Simulation summary

We ran HSE06 hybrid DFT on Y_Ca (10-fold site) in Ca5Pt2 (space group P-1) (1 of 20 replaced) and found that its density of states within about 0.4 eV of the Fermi energy is 0.471 states/eV per atom.

When neutral V_Ca in CaZn4Ge3 (space group P4/mmm) (cell size N_atoms = 32) is calculated with HSE06 hybrid DFT, the density of states within about 0.4 eV of the Fermi energy is 0.178 states/eV per atom.

We ran SOGGA11 on Ti2InN MAX phase and found that its density of states within about 0.4 eV of the Fermi energy is 0.599 states/eV per atom.

When neutral La_Pt in La3Pt2Si4 (space group C2/m) (cell size N_atoms = 27) is calculated with AM05, the density of states within about 0.4 eV of the Fermi energy is 0.585 states/eV per atom.